PBE0-D3(BJ)/SMD//B3LYP-D4 run on the aqueous cleavage of the Si-N bond of Si(CH3)(NH2)2-NHSiH3 (a cluster model of SiCN) by two HF, 3 further explicit waters, etchant at 1 mol/L, its parts already together, associative path (remark: this method missed its lab check) finished: free energy ΔG of the fourth reaction intermediate referenced to infinitely separated reactants (adduct, 25 °C) = -47.9 kJ mol⁻¹, relative Gibbs energy of TS5 (H transfer, 25 °C, separated reactants = 0) = -39.8 kJ mol⁻¹, ΔG(INT5, adduct) at 25 °C relative to separated reactants = -36.2 kJ mol⁻¹, Gibbs energy of the sixth activated complex (Si-N cleavage) minus the summed Gibbs energies of the isolated reactants at 25 °C = -30.9 kJ mol⁻¹, ΔG of the product complex vs. separated reactants (25 °C) = -100.6 kJ mol⁻¹
r2SCAN+rVV10 on rescaled r2SCAN geometries run on WSi₂ (I4/mmm, tetragonal), phosphorus trapped by the tungsten vacancy, phosphorus with 7 Si and 1 W in its coordination shell (remark: not checked against measurements) finished: binding energy Eb between the vacancy and the P interstitial (zero-point vibrations omitted, positive if binding is favourable) = 4.52 eV, vacancy trap binding energy for the phosphorus interstitial (attraction positive, r2SCAN ZPVE included) = 4.55 eV